compound & symmetry & functional & remark & result \\
\hline
Bi5Fe2O12 & C2/m & PBEsol+DMFT at 600 K with no U on the anions & - & DMFT luminous transmittance of a 10 nm thick metallic film 67 %; DMFT optical spectral weight below 0.5 eV relative to band theory 33 %; α_sol (flat metal surface, DMFT) 76 %; α_DMFT(λ = 633 nm) 14.6 per μm; reflectance at a wavelength of 633 nm from dynamical mean-field theory 23 %; energy gap of the paramagnetic state in the DFT+DMFT calculation of optical properties 0.0 eV \\
Fe14GaMn & Cmmm & r2SCAN+DMFT at 600 K with a fixed double counting & - & DMFT luminous transmittance of a 10 nm thick metallic film 18 %; paramagnetic gap from the DMFT optics calculation 0.0 eV; DMFT optical spectral weight below 0.5 eV relative to band theory 61 %; α_DMFT(λ = 5000 nm) 33.6 per μm; reflectance at a wavelength of 5000 nm from dynamical mean-field theory 86 %; DMFT solar absorptance of a flat surface 31.4 % \\
Nb2Co21B6 & Fm-3m & r2SCAN+DMFT at 600 K with a fixed double counting & - & DMFT luminous transmittance of a 10 nm thick metallic film 19 %; paramagnetic gap from the DMFT optics calculation 0.0 eV; DMFT optical spectral weight below 0.5 eV relative to band theory 89 %; α_DMFT(λ = 5000 nm) 32.3 per μm; reflectance at a wavelength of 5000 nm from dynamical mean-field theory 86 %; DMFT solar absorptance of a flat surface 38.1 % \\
Al5Fe10Ga & I422 & r2SCAN+DMFT at 600 K with a fixed double counting & - & DMFT luminous transmittance of a 10 nm thick metallic film 28 %; paramagnetic gap from the DMFT optics calculation 0.0 eV; DMFT optical spectral weight below 0.5 eV relative to band theory 83 %; α_DMFT(λ = 5000 nm) 24.1 per μm; reflectance at a wavelength of 5000 nm from dynamical mean-field theory 81 %; DMFT solar absorptance of a flat surface 45.3 % \\
B2MnZr2 & P4/mbm & r2SCAN+DMFT at 600 K with a fixed double counting & - & DMFT luminous transmittance of a 10 nm thick metallic film 21 %; paramagnetic gap from the DMFT optics calculation 0.0 eV; DMFT optical spectral weight below 0.5 eV relative to band theory 96 %; α_DMFT(λ = 5000 nm) 25.3 per μm; reflectance at a wavelength of 5000 nm from dynamical mean-field theory 82 %; DMFT solar absorptance of a flat surface 44.3 % \\
ErFe6Ga6 & Immm & r2SCAN+DMFT at 600 K with a fixed double counting & 4f levels left out & DMFT luminous transmittance of a 10 nm thick metallic film 23 %; paramagnetic gap from the DMFT optics calculation 0.0 eV; DMFT optical spectral weight below 0.5 eV relative to band theory 66 %; α_DMFT(λ = 5000 nm) 25.5 per μm; reflectance at a wavelength of 5000 nm from dynamical mean-field theory 81 %; DMFT solar absorptance of a flat surface 42.1 % \\
LaMn4Si4Y & P4/mmm & r2SCAN+DMFT at 600 K with a fixed double counting & - & DMFT luminous transmittance of a 10 nm thick metallic film 29 %; paramagnetic gap from the DMFT optics calculation 0.0 eV; DMFT optical spectral weight below 0.5 eV relative to band theory 59 %; α_DMFT(λ = 5000 nm) 18.7 per μm; reflectance at a wavelength of 5000 nm from dynamical mean-field theory 76 %; DMFT solar absorptance of a flat surface 48.4 % \\
Co2FeSi & Fm-3m & r2SCAN+DMFT at 600 K with a fixed double counting & - & DMFT luminous transmittance of a 10 nm thick metallic film 25 %; paramagnetic gap from the DMFT optics calculation 0.0 eV; DMFT optical spectral weight below 0.5 eV relative to band theory 57 %; α_DMFT(λ = 5000 nm) 23.2 per μm; reflectance at a wavelength of 5000 nm from dynamical mean-field theory 81 %; DMFT solar absorptance of a flat surface 41 % \\
BCoTb & P4/nmm & r2SCAN+DMFT at 600 K with a fixed double counting & 4f levels left out & DMFT luminous transmittance of a 10 nm thick metallic film 29 %; paramagnetic gap from the DMFT optics calculation 0.0 eV; DMFT optical spectral weight below 0.5 eV relative to band theory 97 %; α_DMFT(λ = 5000 nm) 33.6 per μm; reflectance at a wavelength of 5000 nm from dynamical mean-field theory 92 %; DMFT solar absorptance of a flat surface 47.9 % \\
TmCo4B & P6/mmm & r2SCAN+DMFT at 600 K with a fixed double counting & 4f levels left out & DMFT luminous transmittance of a 10 nm thick metallic film 23 %; paramagnetic gap from the DMFT optics calculation 0.0 eV; DMFT optical spectral weight below 0.5 eV relative to band theory 89 %; α_DMFT(λ = 5000 nm) 31.7 per μm; reflectance at a wavelength of 5000 nm from dynamical mean-field theory 86 %; DMFT solar absorptance of a flat surface 37.2 % \\
FeGa & P4/mmm & r2SCAN+DMFT at 600 K with a fixed double counting & - & DMFT luminous transmittance of a 10 nm thick metallic film 26 %; paramagnetic gap from the DMFT optics calculation 0.0 eV; DMFT optical spectral weight below 0.5 eV relative to band theory 44 %; α_DMFT(λ = 5000 nm) 26.1 per μm; reflectance at a wavelength of 5000 nm from dynamical mean-field theory 82 %; DMFT solar absorptance of a flat surface 44.9 % \\
B2Fe2Ho & I4/mmm & r2SCAN+DMFT at 600 K with a fixed double counting & 4f levels left out & DMFT luminous transmittance of a 10 nm thick metallic film 22 %; paramagnetic gap from the DMFT optics calculation 0.0 eV; DMFT optical spectral weight below 0.5 eV relative to band theory 75 %; α_DMFT(λ = 5000 nm) 32.4 per μm; reflectance at a wavelength of 5000 nm from dynamical mean-field theory 88 %; DMFT solar absorptance of a flat surface 43.4 % \\